Computed values

substrate-free HfO2 film 5 cation layers thick, cut parallel to the (010) plane of the monoclinic P21/c crystal, clean surface by r2SCAN+rVV10 (remark: not checked against measurements; it may have no barrier to the lower form; only metastable) -> separation of cation layers 1 and 2 (layer 1 at the face with the higher vacuum level) 2.381 Å, separation of cation layers 2 and 3 (layer 1 at the face with the higher vacuum level) 2.627 Å, separation of cation layers 3 and 4 (layer 1 at the face with the higher vacuum level) 2.588 Å, separation of cation layers 4 and 5 (layer 1 at the face with the higher vacuum level) 2.585 Å
a free-standing (100) film of 8 cation layers cut from anatase (I41/amd) TiO2, 2×1 cell, with 2 NH3 taken up on each face per 72 Å² cell by r2SCAN+rVV10 (remark: not checked against measurements) -> interlayer spacing between cation layers 1 and 2 (numbered from the surface, averaged over both faces) 1.752 Å, interlayer spacing between cation layers 2 and 3 (numbered from the surface, averaged over both faces) 2.015 Å, interlayer spacing between cation layers 3 and 4 (numbered from the surface, averaged over both faces) 1.807 Å, interlayer spacing between cation layers 4 and 5 (numbered from the surface, averaged over both faces) 1.968 Å
a free-standing (100) film of 8 cation layers cut from tetragonal (P42/nmc) Hf0.5Zr0.5O2, indexed on a 3.6 × 3.6 × 5.2 Å cell, Hf and Zr in alternate planes, with 2 × (O replaced by 2 F) on each face per 37 Å² cell by r2SCAN+rVV10 (remark: not checked against measurements; it may have no barrier to the lower form; only metastable) -> interlayer spacing between cation layers 1 and 2 (numbered from the surface, averaged over both faces) 1.707 Å, interlayer spacing between cation layers 2 and 3 (numbered from the surface, averaged over both faces) 1.813 Å, interlayer spacing between cation layers 3 and 4 (numbered from the surface, averaged over both faces) 1.772 Å, interlayer spacing between cation layers 4 and 5 (numbered from the surface, averaged over both faces) 1.809 Å
unsupported (010) nanosheet comprising 6 cationic layers of orthorhombic Pca21-ZrO2, polar axis ∥ c, 1 O_ads (peroxide)/27 Å² on each face by r2SCAN+rVV10 (remark: not checked against measurements) -> interlayer spacing between cation layers 1 and 2 (numbered from the surface, averaged over both faces) 2.560 Å, interlayer spacing between cation layers 2 and 3 (numbered from the surface, averaged over both faces) 2.697 Å, interlayer spacing between cation layers 3 and 4 (numbered from the surface, averaged over both faces) 2.366 Å
free-standing rock-salt (Fm-3m) MgO(110) slab with 10 cation layers, 2 by 2 cell, each surface having taken up 1 H2O for every 50 Å² by r2SCAN+rVV10 (remark: not checked against measurements) -> interlayer spacing between cation layers 1 and 2 (numbered from the surface, averaged over both faces) 1.354 Å, interlayer spacing between cation layers 2 and 3 (numbered from the surface, averaged over both faces) 1.540 Å, interlayer spacing between cation layers 3 and 4 (numbered from the surface, averaged over both faces) 1.458 Å, interlayer spacing between cation layers 4 and 5 (numbered from the surface, averaged over both faces) 1.490 Å, interlayer spacing between cation layers 5 and 6 (numbered from the surface, averaged over both faces) 1.473 Å
a free-standing (11-20) film of 7 cation layers cut from wurtzite (P63mc) AlN, bare by r2SCAN+rVV10 (remark: not checked against measurements) -> interlayer spacing between cation layers 1 and 2 (numbered from the surface, averaged over both faces) 1.319 Å, interlayer spacing between cation layers 2 and 3 (numbered from the surface, averaged over both faces) 1.609 Å, interlayer spacing between cation layers 3 and 4 (numbered from the surface, averaged over both faces) 1.541 Å
unsupported (0001) slab of corundum-type α-Ga2O3 (space group R-3c) containing 6 cation layers, indexed with a = 5.0 Å, b = 5.0 Å, c = 13.4 Å, no adsorbates by r2SCAN+rVV10 (remark: not checked against measurements) -> interlayer spacing between cation layers 1 and 2 (numbered from the surface, averaged over both faces) 1.780 Å, interlayer spacing between cation layers 2 and 3 (numbered from the surface, averaged over both faces) 2.295 Å, interlayer spacing between cation layers 3 and 4 (numbered from the surface, averaged over both faces) 2.281 Å
free-standing fluorite (Fm-3m) CeO2(110) slab with 8 cation layers, bare slab, in-plane cell relaxed, areas from the unrelaxed cell by r2SCAN+rVV10 (remark: not checked against measurements) -> interlayer spacing between cation layers 1 and 2 (numbered from the surface, averaged over both faces) 1.689 Å, interlayer spacing between cation layers 2 and 3 (numbered from the surface, averaged over both faces) 2.067 Å, interlayer spacing between cation layers 3 and 4 (numbered from the surface, averaged over both faces) 1.885 Å, interlayer spacing between cation layers 4 and 5 (numbered from the surface, averaged over both faces) 1.984 Å
a free-standing (110) film of 9 cation layers cut from rock salt (Fm-3m) ZnO, bare by r2SCAN+rVV10 (remark: not checked against measurements) -> interlayer spacing between cation layers 1 and 2 (numbered from the surface, averaged over both faces) 1.293 Å, interlayer spacing between cation layers 2 and 3 (numbered from the surface, averaged over both faces) 1.634 Å, interlayer spacing between cation layers 3 and 4 (numbered from the surface, averaged over both faces) 1.460 Å, interlayer spacing between cation layers 4 and 5 (numbered from the surface, averaged over both faces) 1.521 Å
unsupported orthorhombic SnO2(110) film (α-PbO2 type, Pbcn, 5 cation layers), indexed with a = 4.7 Å, b = 5.7 Å, c = 5.2 Å, no adsorbates by r2SCAN+rVV10 (remark: not checked against measurements) -> interlayer spacing between cation layers 1 and 2 (numbered from the surface, averaged over both faces) 3.627 Å, interlayer spacing between cation layers 2 and 3 (numbered from the surface, averaged over both faces) 3.635 Å